First-principles data

Crystal & Functional & Remark & Migration barrier of the F_Ir–V_Ir complex [eV] & Migration energy of the F interstitial [eV] \\
\hline
F migration in bulk fcc Ir & DFT-PBEsol & the same calculation in r2SCAN missed its lab check & 2.63 & 1.30 \\